At the r2SCAN+rVV10 level, trigonal CaMg2As2 (10-11) with a tetragonal CuInS2 (101) overlayer shows a work of separation (WoS) of 0.617 J/m2, a d_min (film–substrate) of 2.28 angstrom and an interfacial dipole of 1.05 eV. At the r2SCAN+rVV10 with HSE06 band edges level, the tetragonal Hf5Te4 (100)/trigonal Te (10-10) interface, fit 2 (remark: this method failed a lab check: a barrier's change between two metals on one substrate) shows an electron Schottky barrier of 0.418 eV and a hole Schottky barrier of -0.00604 eV. At the r2SCAN+rVV10 level, Pnma PdGe(111) on P63/mmc Ru(10-10), fit 2 shows a work of separation (WoS) of 4.04 J/m2, a d_min (film–substrate) of 2.43 angstrom and a contact potential difference Φ(PdGe) − Φ(Ru) of -0.142 eV. According to r2SCAN meta-GGA, ordered Mg0.5Zn0.5S (space group Pna2_1) has an atomic volume of 21.1 Å^3/atom. According to r2SCAN+rVV10, R-3m SrZrN2(10-14) on Fm-3m Rb2PbCl6(110) has a work of separation (WoS) of 1.01 J/m2, a d_min (film–substrate) of 2.74 angstrom and an interfacial dipole of -3.07 eV. According to r2SCAN+rVV10 with HSE06 band edges, Fm-3m PbS(100) on P-4m2 AlInP2(100) [zincblende (110)] has a band offset VBM(PbS) − VBM(AlInP2) of -0.0579 eV and a band offset CBM(PbS) − CBM(AlInP2) of -1.80 eV. At the r2SCAN+rVV10 with HSE06 band edges level, the monoclinic NdSe2 (100)/cubic InP (100) interface (remark: 4f levels left out) shows a band offset VBM(NdSe2) − VBM(InP) of -0.0168 eV and a band offset CBM(NdSe2) − CBM(InP) of -0.955 eV. At the r2SCAN+rVV10 level, Pnma CaTiO3(100) on P42/mnm TiO2(100) shows a work of separation (WoS) of 1.52 J/m2, a d_min (film–substrate) of 1.84 angstrom and an interfacial dipole of -1.68 eV. At the r2SCAN+rVV10 with HSE06 band edges level, I4/mmm Pt2Si(101) on I-43d Bi4Ge3O12(110), fit 2 (remark: this method failed a lab check: a barrier's change between two metals on one substrate) shows an electron Schottky barrier of 2.69 eV and a hole Schottky barrier of 1.89 eV. According to r2SCAN+rVV10, tetragonal AgGaS2 (101) with a pyrite-type RuSe2 (100) overlayer has a work of separation (WoS) of 0.610 J/m2, a d_min (film–substrate) of 2.42 angstrom and an interfacial dipole of -0.688 eV. According to r2SCAN+rVV10, tetragonal Cu2ZnSiTe4 (001) with an α-Al (100) overlayer has a d_min (film–substrate) of 2.45 angstrom and an interfacial dipole of 0.0456 eV. At the r2SCAN+rVV10 with HSE06 band edges level, P63/mmc Hf2S(0001) on P43212 ZnP2(001) (remark: this method failed a lab check: a barrier's change between two metals on one substrate) shows an electron Schottky barrier of 0.740 eV and a hole Schottky barrier of 1.39 eV.